[PBEsol ΔSCF on r2SCAN+rVV10 geometries] TiO2(110) (rutile, clean surface), Cl atom (bonded to Ti of the surface) of reacted MoO2Cl2 (split into ClMoO2 (on O and Ti) and Cl (on Ti)), coverage 0.87 per nm² (remark: not checked against measurements; other products may be lower): core-level Cl 2p3/2 binding-energy shift (relative to Cl bonded to Mo in gaseous MoO2Cl2) = -2.67 eV
[HSE06 ΔSCF on r2SCAN+rVV10 geometries] clean monoclinic HfO2(-111) surface, Cl atom (bonded to Hf of the surface) of the adsorbed product of the step SiCl3* → SiCl2* + Cl* (earlier: Si2Cl6 dissociates at its bond to SiCl3; SiCl3 = trichlorosilyl), coverage 0.76 per nm² (remark: not checked against measurements; the product may have lower forms): core-level Cl 2p3/2 binding-energy shift (relative to Cl bonded to Si in gaseous Si2Cl6) = -3.40 eV
[HSE06 ΔSCF on r2SCAN+rVV10 geometries] a-Si3N4 terminated by F (4.3 nm⁻²) and NH (4.3 nm⁻²), Cl atom (bonded to Zr; one of 4 alike) of intact adsorbed ZrCl4, coverage 0.86 per nm² (remark: not checked against measurements; one small patch, and a learned potential made the glass; the surface is metastable, as it has a lower form): core-level Cl 2p3/2 binding-energy shift (relative to Cl bonded to Zr in gaseous ZrCl4) = -2.14 eV
[r2SCAN ΔSCF on r2SCAN+rVV10 geometries] OH-terminated α-cristobalite SiO2(101) bearing 4.9 single Si–OH groups per square nanometer, Cl atom (bonded to W; one of 3 alike) of intact adsorbed WCl5, coverage 0.61 per nm² (remark: not checked against measurements; less sure, as electrons probably drifted into a level that the hole pulls down): core-level Cl 2p3/2 binding-energy shift (relative to Cl bonded to H in gaseous HCl) = -2.75 eV, final-state (screening) part of the Cl 2p3/2 shift (relative to Cl bonded to H in gaseous HCl) = -2.79 eV
[r2SCAN ΔSCF on r2SCAN+rVV10 geometries] bare Co(0001) surface, Cl atom (bonded to Mo, and to 2 Co of the surface; one of 2 alike) of intact adsorbed MoOCl4, coverage 1.19 per nm² (remark: not checked against measurements; at best metastable, as a reacted form is lower): core-level Cl 2p3/2 binding-energy shift (relative to Cl bonded to Mo in gaseous MoOCl4, after adding the adsorbate-free surface's work function) = -1.98 eV, initial-state part of the Cl 2p3/2 shift (relative to Cl bonded to Mo in gaseous MoOCl4, after adding the adsorbate-free surface's work function) = 0.46 eV, final-state (screening) part of the Cl 2p3/2 shift (relative to Cl bonded to Mo in gaseous MoOCl4, after adding the adsorbate-free surface's work function) = -2.44 eV